Calculated properties

Formula; Case; Theory; Remark; C 1s BE (vs. E_vac of the adsorbate-free surface, one-point calibration to experiment) [eV]
F-covered Si(100)-p(2×1) with all dimers doubly occupied (one F per dimer Si); "C atom (in CH3; bonded to 3 H, and to Si of the surface) of reacted AlMe2Cl (split into CH3AlClF (with F from the slab, on F) and CH3 (on Si)), at a coverage of 0.85/nm²"; HSE06 ΔSCF on r2SCAN+rVV10 geometries; "its lab check passed, but had no case like this; other products may be lower"; 290.02